Calculated properties

Within r2SCAN meta-GGA, the intrinsic (111) fault in a sphalerite-structure Ga0.5Al0.5As random alloy (no segregation) (remark: this method missed its lab check) is found to have an areal fault energy of 37.4 mJ/m².

H2O adsorbed on a full inhibitor layer of butylamine (bound by BuNH2 → C4H10N* + ½ H2; 2.5 per nm²) on clean (0001) facet of Ru (1.57 nm² surface unit cell, gas-phase pressure of 10 Pa) was studied in transition-state theory on r²SCAN+rVV10 (remark: this method missed its lab check on layers' densities and losses), where its log10 of the equilibrium site occupancy (fraction of sites) by the intact molecule at 250 °C, neglecting reactions equals -4.8.

Se substituting for O in quartz (O2Si) (P3221) was studied in r2SCAN meta-GGA, where its no. of unpaired e⁻ (charge +2) equals 0.0, its no. of unpaired e⁻ (charge +1) equals 1, its no. of unpaired e⁻ (charge 0) equals 0.0, its no. of unpaired e⁻ (charge -2) equals 0.0 and its local magnetic moment on the Se atom in charge state +1, within its PAW sphere equals 0.53 μ_B.

Within HSE06 hybrid DFT, interstitial Cl in α-Ga2O3 (R-3c) (remark: a lower state may be missing; the guest may have taken a host atom's site; a further charge may be stable; this method missed its lab check) is found to have a lowest stable net charge of -1 e.

Within r2SCAN meta-GGA, P substituting for Zn in rhombohedral GaInO4Zn (R3m) (ordered structure, +3 charge state) is found to have a P–O distance to the 3 nearest O neighbors of 1.55 Å, a longitudinal force constant Φ_L(P–O) for the 3 O atoms nearest to P of 27.5 eV/Å², an interatomic distance r(P–O) to the 4th closest O atom of 1.58 Å, a P–O stretching force constant for the 4th nearest O atom of 21.9 eV/Å², an interatomic distance r(P–O) to the 5th closest O atom of 2.81 Å and a P–O stretching force constant for the 5th nearest O atom of -1.4 eV/Å².

Within transition-state theory on rev-vdW-DF2//r²SCAN+rVV10, MoCl5 adsorbed on a full inhibitor layer of butylsilane (bound by SiH3(nBu) + H* → SiC4H11* + H2; 2.7 per nm²) on amorphous Al2O3 with 7.2 OH per nm² (1.11 nm² cell) (remark: not checked against measurements; one patch of a glass that a learned potential made; the slab has a lower form; with estimated vibrations) is found to have an E_a(molecular desorption, 400 °C) in the Arrhenius rate law of 0.78 eV, a 250 °C rate constant for desorption as the intact molecule, as log10(k/s⁻¹) of 11.1 and a 400 °C rate constant for desorption as the intact molecule, as log10(k/s⁻¹) of 12.8.

MoO2(CH3)Cl(ads) → MoO2Cl(ads) + CH3(ads) on Mo(110) was studied in RPBE//rev-vdW-DF2 (remark: this method puts whole depositions too far uphill), where its energy of reaction with all species adsorbed separately equals -0.45 eV.

Within DD-PBE0 on HSE06 geometries, the N self-interstitial complexed with H at an interstitial site in 2H-AlN (charge +1, spin 1/2, about C1 symmetry, nucleus: Al with 4 N at 1.83 to 1.90 Å, 2.66 Å from the atom with the most spin) is found to have a ²⁷Al nuclear quadrupole coupling constant (NQCC) of 13.0 MHz and an integrated spin magnetization in the atom's Voronoi volume of 0.018 electrons.

gaseous IrCp(CO)(CNMe) (name: carbonyl(cyclopentadienyl)(methyl isocyanide)iridium) was studied in ωB97M-V without VV10//ωB97X-D3(BJ), where its μ equals 3.90 D.

the gas-phase reaction NiI2 + H2 → NiHI + HI was studied in ωB97M-V//PBE0-D3(BJ) (remark: not checked against measurements; the saddle lies below the separated products; oxidative addition wasn't searched), where its ΔH^‡ at 298 K for one step, referenced to isolated reactants equals 124.0 kJ mol⁻¹, its apparent Gibbs free energy barrier of the single step at 298 K and 1 bar, relative to infinitely separated reactants equals 145 kJ mol⁻¹, its apparent Gibbs free energy barrier of the single step at 500 K and 1 bar, relative to infinitely separated reactants equals 159 kJ mol⁻¹ and its apparent Gibbs free energy barrier of the single step at 700 K and 1 bar, relative to infinitely separated reactants equals 174 kJ mol⁻¹.

wurtzite AlN with Mg on 4.17% of the cation sites and O on 4.17% of the anion sites (stress-free, one quasi-random Al46Mg2N46O2 cell, single domain) was studied in DFT-LDA (remark: not checked against measurements), where its e33 piezoelectric coefficient equals 1.69 C/m2, its e31 piezoelectric coefficient equals -0.67 C/m2, its e15 piezoelectric coefficient equals -0.37 C/m2 and its effective thin-film piezoelectric coefficient e31,f equals -1.22 C/m2.

adsorbed SiHBr2 on Si-terminated tetragonal MoSi2(112) was studied in optB88-vdW//rev-vdW-DF2 (remark: the same calculation in rev-vdW-DF2 missed its lab check), where its formation energy E_f with respect to gaseous HBr, SiH4 and H2 equals -2.78 eV.

the reaction TiF4* + Al* → TiF3* + AlF* on Al-terminated γ-TiAl(110) was studied in rev-vdW-DF2 (remark: the saddle is only one stage's, and another may be higher; DFT didn't follow the whole path), where its breaking Ti-F bond distance at the TS equals 1.97 Å, its TS F···Al distance (bond formation) equals 2.32 Å, its TS imaginary mode frequency with a frozen slab (absolute value) equals 139 cm^-1, its total net Bader charge of the adsorbed species in the TS geometry equals -2.24 e and its ZPVE correction to the forward barrier height equals -0.02 eV.

The reaction HfCl4 → HfCl3* + Cl* at a full inhibitor layer of aniline (bound by aniline → C6H6N* + ½ H2; 2.0 per nm²), less one molecule per cell, on clean (0001) facet of Co (A = 1.47 nm² per cell) was studied in optB88-vdW//r²SCAN+rVV10 (remark: not checked against measurements), where its adsorbed-product state energy with respect to the isolated reactants equals -2.23 eV.

Within rev-vdW-DF2, N adatom on Al-terminated Al3Ta(110) (remark: this method missed its lab check) is found to have a formation energy relative to NH3(g) and H2(g) of -0.01 eV.

Mn(OH)(CO)3 → Mn(OH)(CO)2 + CO (gas phase) was studied in r²SCAN-D4//ωB97X-D3(BJ) (remark: not checked against measurements; a ground state's spin is unsure), where its bond dissociation energy (BDE) at 0 K equals 2.06 eV.

Within DD-PBE0 on HSE06 geometries, Ir on Si's site in diamond cubic Si (Fd-3m) (charge 0, spin 1/2, about C3v symmetry, nucleus: Si with 1 Ir at 2.34 Å and 3 Si at 2.35 Å, 2.34 Å from the atom with the most spin) is found to have an integrated spin magnetization in the atom's Voronoi volume of 0.174 electrons.

An O atom (neighbours In at 2.09 Å (which has 4 O), In at 2.21 Å (6 O), In at 2.26 Å (6 O), In at 2.27 Å (4 O); 2.47 Å from the defect) at an O vacancy (charge +1; the missing O was bonded to 2 In and 2 Zn; nearest metals Zn at 1.7 Å, In at 2.1 Å, Zn at 2.3 Å, In at 2.4 Å and In at 3.8 Å) in amorphous InGaZnO_x (In/Ga/Zn molar ratio 3/1/1) was studied in LAK on r²SCAN geometries (remark: a learned potential made the glass; it may ionize in a larger cell; this form is never the stable one in HSE06), where its spin-up minus spin-down s-electron count in the atomic PAW sphere equals 0.009 electrons and its α minus β p-electron population in the atom's PAW sphere equals 0.069 electrons.

Within r²SCAN+rVV10, an N atom (bonded to H and 2 C, and to Si of the surface) of intact adsorbed HNEt2 on bare CoSi2(111), ending in a Si-Co-Si trilayer (coverage 0.91 per nm²) is found to have a bonded N–H distance of 1.02 Å, a shortest N-C bond distance of 1.50 Å, a N-C bond length (max) of 1.51 Å, a r(N_ads–Si_surf) of 1.97 Å and a z − z(top heavy atom of the adsorbate-free surface) of 1.9 Å.

Within HSE06 hybrid DFT, Zn substituting for Sn in free-standing monolayer 1T-SnS2 (remark: such sites, shapes and spins missed their lab check) is found to have an overall spin moment when the charge is -2 of 0.0 μ_B, a nearest-neighbor Zn–S distance in charge state -2 of 2.58 Å and an atomic charge of Zn by Bader partitioning, total charge -2 of 1.05 e.

Within r²SCAN+rVV10, o-Hf0.5Zr0.5O2 (Pca2₁, polar) with 3.12% of O sites vacant and uncompensated (zero pressure, one Hf16Zr16O62 SQS) (remark: not checked against measurements) is found to have a tr(ε^S)/3 (static, relative) of 22.9, an average high-frequency dielectric constant ε_∞ of 5.29, a static dielectric constant along the long a axis at fixed strain of 20.4, a κ along b (static, fixed strain) of 24.6 and an ε_33^S (static, polar axis c) of 23.6.

Within r2SCAN meta-GGA, Sc-substituted GaN in the rocksalt structure (Sc cation-site fraction 25%) (zero pressure, one Ga36Sc12N48 SQS) is found to have a unit-cell edge length a of 4.298 Å.

Within r²SCAN+rVV10, the reaction N-H* + MoCl5 → N-MoCl4* + HCl at a full inhibitor layer of benzenethiol (bound by PhSH + NH2* → C6H5S* + NH3; 3.4 per nm²), less one molecule per cell, on amorphous Si3N4 surface with 4.3 NH2 nm⁻² and 4.3 NH nm⁻² (A = 1.16 nm² per cell) (remark: not checked against measurements; from a constrained structure, not a true saddle; its edge-sharing tetrahedra may be unusually reactive; one patch of a glass that a learned potential made; the slab has a lower form) is found to have an apparent activation energy relative to the separated reactants of -0.83 eV, an E_a from the adsorbed state of 0.44 eV and a shift of the transition-state energy by the inhibitor, inhibited less uninhibited surface, each at its best site of 0.16 eV.

Within r2SCAN meta-GGA, a tungsten divacancy in 2H-S2W (P63/mmc) (2H, expt. lattice, 0 charge state) is found to have a net Bader charge of one sulfur atom located 4.1 Å from the centre of the defect of -0.57 e, a net Bader charge of one tungsten atom located 4.5 Å from the centre of the defect of 1.44 e, a net Bader charge of one tungsten atom located 4.6 Å from the centre of the defect of 1.48 e and a net Bader charge of one tungsten atom located 5.0 Å from the centre of the defect of 1.47 e.